{"compound": "Nd2Zn6Sn3", "space_group": "P-62m", "method": "r2SCAN", "density [g cm⁻³]": 7.37, "signed distance to the hull of all other phases (positive above) [meV atom⁻¹]": 71, "electronic density of states at the Fermi level N(E_F) [per eV per atom]": 0.19}
{"compound": "YSF", "space_group": "P63/mmc", "experimental value": "density 3.93 g/cm³ (hexagonal β, 293 K, directly measured, not X-ray, direct density measurement)", "method": "r2SCAN", "density [g cm⁻³]": 3.92, "signed distance to the hull of all other phases (positive above) [meV atom⁻¹]": 38, "atomisation energy per atom [eV atom⁻¹]": 5.95}